Computed values

- individual tungsten atom adsorbed on the (0001) surface of ruthenium under an equibiaxial compressive strain of 1.5%: PBEsol (remark: not checked against measurements) hopping diffusion barrier in the easiest direction 0.638 eV
- a single Cu adatom on Mo(110) with Si in a quarter of its top layer: r2SCAN+rVV10 (remark: not checked against measurements; the added element's arrangement is assumed) hopping diffusion barrier in the easiest direction 0.404 eV, barrier for exchange with a surface atom 0.799 eV
- a single Mo adatom on Cu(111) under 3% of biaxial compression: r2SCAN+rVV10 (remark: not checked against measurements) hopping diffusion barrier in the easiest direction 0.010 eV
- Re adatom on W(110): PBEsol (remark: the same calculation in r2SCAN+rVV10 missed its lab check on barriers) hopping diffusion barrier in the easiest direction 1.047 eV